First-principles data

formula  symmetry  method  ΔE$_{f}$ [eV per atom]
KUO(PO4)  C2/c  r²SCAN+U  -2.97
Ba3Sr4Ca5  P-1  r2SCAN meta-GGA  0.05
Nb3Rh3Pd2  Immm  r2SCAN meta-GGA  -0.43
Sr$_{3}$PdSn$_{3}$  C2/m, no. 12  r2SCAN meta-GGA  -0.78
Cs$_{2}$CeUSe$_{6}$  Fm$\bar{3}$m, no. 225  r²SCAN+rVV10  -1.50
La$_{2}$Ir$_{4}$GeSb$_{3}$  P$\bar{4}$m2, no. 115  r2SCAN meta-GGA  -0.78
SrPdAuZn  R3m, no. 160  r2SCAN meta-GGA  -0.63
PbAm3I8  P3m1  r²SCAN+rVV10  -1.39